Calculated properties

* Y3PdIn2Al3 (space group P-62m): PBEsol+DMFT largest lasting magnetic moment of any d shell in the paramagnetic regime 0.020 Bohr magnetons, max. d-shell μ_inst 0.762 Bohr magnetons, quasiparticle mass enhancement 1.002
* RhMg (space group R-3m): PBEsol+DMFT largest lasting magnetic moment of any d shell in the paramagnetic regime 0.073 Bohr magnetons, max. d-shell μ_inst 0.994 Bohr magnetons, quasiparticle mass enhancement 1.150
* MnPtBr6 (space group R-3): PBEsol+DMFT largest lasting magnetic moment of any d shell in the paramagnetic regime 4.803 Bohr magnetons, max. d-shell μ_inst 4.824 Bohr magnetons
* MoSe3 (molybdenum triselenide) (space group P6322): PBEsol+DMFT largest lasting magnetic moment of any d shell in the paramagnetic regime 0.171 Bohr magnetons, max. d-shell μ_inst 1.807 Bohr magnetons, quasiparticle mass enhancement 1.073
* HfTaNbC2 (space group Imm2), under biaxial strain of -2% in the (001) plane: PBEsol+DMFT largest lasting magnetic moment of any d shell in the paramagnetic regime 0.052 Bohr magnetons, max. d-shell μ_inst 1.673 Bohr magnetons, quasiparticle mass enhancement 1.028
* A15 Cr3Ge, under biaxial strain of -4.5% in the (111) plane: PBEsol+DMFT largest lasting magnetic moment of any d shell in the paramagnetic regime 0.168 Bohr magnetons, max. d-shell μ_inst 1.919 Bohr magnetons, quasiparticle mass enhancement 1.254
* 1T-molybdenum ditelluride (space group P-3m1): PBEsol+DMFT largest lasting magnetic moment of any d shell in the paramagnetic regime 0.136 Bohr magnetons, max. d-shell μ_inst 1.838 Bohr magnetons, quasiparticle mass enhancement 1.166
* ZrTiCo6Al4 (space group I4/mmm): PBEsol+DMFT largest lasting magnetic moment of any d shell in the paramagnetic regime 0.298 Bohr magnetons, max. d-shell μ_inst 1.586 Bohr magnetons, quasiparticle mass enhancement 1.554
* KRhO2 (space group R-3m): PBEsol+DMFT largest lasting magnetic moment of any d shell in the paramagnetic regime 0.000 Bohr magnetons, max. d-shell μ_inst 1.012 Bohr magnetons
* MgNbVO2F8 (space group Cm): PBEsol+DMFT largest lasting magnetic moment of any d shell in the paramagnetic regime 0.063 Bohr magnetons, max. d-shell μ_inst 1.374 Bohr magnetons
* LiMoOsIn (space group F-43m): PBEsol+DMFT largest lasting magnetic moment of any d shell in the paramagnetic regime 0.064 Bohr magnetons, max. d-shell μ_inst 1.764 Bohr magnetons, quasiparticle mass enhancement 1.073
* HfNb3P4 (space group Pm-3m): PBEsol+DMFT largest lasting magnetic moment of any d shell in the paramagnetic regime 0.158 Bohr magnetons, max. d-shell μ_inst 1.753 Bohr magnetons, quasiparticle mass enhancement 1.119
* WMo (space group P42/mmc): PBEsol+DMFT largest lasting magnetic moment of any d shell in the paramagnetic regime 0.072 Bohr magnetons, max. d-shell μ_inst 1.744 Bohr magnetons, quasiparticle mass enhancement 1.055
* L12 FePd3, under 10 GPa: PBEsol+DMFT largest lasting magnetic moment of any d shell in the paramagnetic regime 2.957 Bohr magnetons, max. d-shell μ_inst 3.073 Bohr magnetons
* VWSe3Te (space group P3m1): PBEsol+DMFT largest lasting magnetic moment of any d shell in the paramagnetic regime 0.678 Bohr magnetons, max. d-shell μ_inst 1.946 Bohr magnetons, quasiparticle mass enhancement 1.646
* Ru2Cu3 (space group I4/mmm): PBEsol+DMFT largest lasting magnetic moment of any d shell in the paramagnetic regime 0.280 Bohr magnetons, max. d-shell μ_inst 1.567 Bohr magnetons, quasiparticle mass enhancement 1.267
* MnCoNiIn (space group F-43m): PBEsol+DMFT largest lasting magnetic moment of any d shell in the paramagnetic regime 3.639 Bohr magnetons, max. d-shell μ_inst 3.776 Bohr magnetons
* TiF (space group R-3m), at 1.5 GPa: PBEsol+DMFT largest lasting magnetic moment of any d shell in the paramagnetic regime 0.084 Bohr magnetons, max. d-shell μ_inst 1.551 Bohr magnetons, quasiparticle mass enhancement 1.245
* Hf3VC4 (space group Pm-3m): PBEsol+DMFT largest lasting magnetic moment of any d shell in the paramagnetic regime 0.194 Bohr magnetons, max. d-shell μ_inst 1.757 Bohr magnetons, quasiparticle mass enhancement 1.113
* GeRu2O6 (space group P-31m), lattice parameters set to PbRu2O6 values: PBEsol+DMFT largest lasting magnetic moment of any d shell in the paramagnetic regime 1.219 Bohr magnetons, max. d-shell μ_inst 2.010 Bohr magnetons
* Rb2KPdCl6 (space group I4/m): PBEsol+DMFT largest lasting magnetic moment of any d shell in the paramagnetic regime 0.655 Bohr magnetons, max. d-shell μ_inst 1.138 Bohr magnetons
* Nb2WMo (space group Fm-3m): PBEsol+DMFT largest lasting magnetic moment of any d shell in the paramagnetic regime 0.086 Bohr magnetons, max. d-shell μ_inst 1.752 Bohr magnetons, quasiparticle mass enhancement 1.063
* PdPtBr6 (space group R-3), lattice parameters set to NiPtBr6 values: PBEsol+DMFT largest lasting magnetic moment of any d shell in the paramagnetic regime 0.399 Bohr magnetons, max. d-shell μ_inst 0.976 Bohr magnetons, quasiparticle mass enhancement 1.323
* VSnS3Se (space group Pm): PBEsol+DMFT largest lasting magnetic moment of any d shell in the paramagnetic regime 0.901 Bohr magnetons, max. d-shell μ_inst 1.929 Bohr magnetons, quasiparticle mass enhancement 1.754
* VPd2Pt (space group P4/mmm): PBEsol+DMFT largest lasting magnetic moment of any d shell in the paramagnetic regime 1.457 Bohr magnetons, max. d-shell μ_inst 2.288 Bohr magnetons, quasiparticle mass enhancement 2.261
* Y2Mn3FeAl4C2 (space group Fmmm): PBEsol+DMFT largest lasting magnetic moment of any d shell in the paramagnetic regime 0.895 Bohr magnetons, max. d-shell μ_inst 2.060 Bohr magnetons, quasiparticle mass enhancement 1.917
* LaFeMnSi2 (space group I-4m2): PBEsol+DMFT largest lasting magnetic moment of any d shell in the paramagnetic regime 2.526 Bohr magnetons, max. d-shell μ_inst 2.973 Bohr magnetons
* Ba2Fe2Rh2As3P (space group C2): PBEsol+DMFT largest lasting magnetic moment of any d shell in the paramagnetic regime 0.394 Bohr magnetons, max. d-shell μ_inst 1.845 Bohr magnetons, quasiparticle mass enhancement 1.311
* MgVCl6 (space group R-3): PBEsol+DMFT largest lasting magnetic moment of any d shell in the paramagnetic regime 1.063 Bohr magnetons, max. d-shell μ_inst 1.690 Bohr magnetons
* Ni2Te (space group P63/mmc): PBEsol+DMFT largest lasting magnetic moment of any d shell in the paramagnetic regime 0.106 Bohr magnetons, max. d-shell μ_inst 0.972 Bohr magnetons, quasiparticle mass enhancement 1.483
* FeIr7 (space group Fm-3m), at 10 GPa: PBEsol+DMFT (remark: not the ground state) largest lasting magnetic moment of any d shell in the paramagnetic regime 1.268 Bohr magnetons, max. d-shell μ_inst 2.200 Bohr magnetons, quasiparticle mass enhancement 1.394
* NbTaWMo (space group Cmm2): PBEsol+DMFT largest lasting magnetic moment of any d shell in the paramagnetic regime 0.059 Bohr magnetons, max. d-shell μ_inst 1.750 Bohr magnetons, quasiparticle mass enhancement 1.047